| formula | symmetry | system | functional | remark | formation enthalpy [eV atom⁻¹] | expt. |
|---|---|---|---|---|---|---|
| Al$_{2}$SbAs | Pca2$_{1}$, orthorhombic | superlattice with a 2 + 2 repeat | DFT-PBE | - | -0.31 | - |
| CaLaPbSn$_{5}$ | Pmm2, orthorhombic | superlattice with a 1 + 1 repeat | DFT-PBE | doubtful: it includes the strain energy of another functional's geometry | -0.45 | - |
| InAlAsP | Pmm2, orthorhombic | - | PET-OMat-S (machine-learned potential) | - | -0.37 | - |
| GaInNAs | P3m1, trigonal | - | rSCAN | doubtful: it includes the strain energy of another functional's geometry | 0.13 | - |
| Al2SeS | - | sheet | PBE+D3(BJ) | - | -0.73 | - |
| HfSnGeSiO$_{8}$ | P2, monoclinic | superlattice with a 2 + 2 repeat | DFT-PBEsol | - | -2.46 | - |
| InGaB$_{2}$P$_{2}$Sb$_{2}$ | P3m1, trigonal | superlattice with a 1 + 1 repeat | PET-MAD-S 1.6 (machine-learned potential) | - | -0.03 | - |
| InB$_{2}$P$_{2}$As | I$\bar{4}$m2, tetragonal | - | SevenNet-0 (machine-learned potential) | - | -0.06 | - |
| rhombohedral LaAlO3 | R-3c | - | DFT-PBEsol | - | -3.45 | formation enthalpy = -3588 kJ/mol for La2Al2O6, or -3.7185 eV/atom (298 K) |
| AlInGaP$_{2}$As | Pmm2, orthorhombic | superlattice with a 2 + 2 repeat | MS2 | - | -0.43 | - |
| Na$_{2}$Ag$_{2}$TeSe | P4/nmm, tetragonal | superlattice with a 2 + 2 repeat | SevenNet-0 (machine-learned potential) | - | -0.60 | - |
| RuFe$_{2}$ | Fmmm, orthorhombic | - | DFT-PBEsol | doubtful: it includes the strain energy of another functional's geometry | 0.22 | - |
| BiSbSeTe$_{2}$ | - | ultrathin sheet | r²SCAN+rVV10 | doubtful: it includes the strain energy of another functional's geometry | -0.21 | - |
| In2AlGaO6 | R3 | - | MACE-MPA-0 (machine-learned potential) | - | -2.11 | - |
| HfZrCN | C2/m, monoclinic | superlattice with a 1 + 1 repeat | PET-OMAD-S (machine-learned potential) | - | -1.54 | - |
| HfTiCN | P$\bar{6}$m2, hexagonal | superlattice with a 2 + 2 repeat | MACE-MPA-0 (machine-learned potential) | - | -1.24 | - |